{"compound": "amorphous In-Ga oxide (In:Ga = 2:1)", "system": "hydroxyl's O at interstitial H (charge +1)", "method": "DFT-r2SCAN", "remark": "such values missed their lab check; a learned potential made the glass; some sites include a lasting rearrangement of the glass", "site-averaged ¹⁷O quadrupolar coupling magnitude abs(C_Q) over 11 sites bonded to 3 In [MHz]": 4.47, "¹⁷O C_Q magnitude (mean of the 3 sites with 1 In and 1 Ga neighbors) [MHz]": 6.11, "¹⁷O C_Q magnitude (mean of the 7 sites with 1 In and 2 Ga neighbors) [MHz]": 4.49}
{"compound": "reaction NiCp(NO)* → Ni(cyclo[CCHCHCHCH])(NO)* + H* on Al-terminated NiAl(100)", "method": "optB88-vdW//rev-vdW-DF2", "remark": "this method puts whole depositions too far uphill; an adsorbate's ring lies on the surface, and has nearly left its metal", "Δ_rE for separately adsorbed species [eV]": -0.30}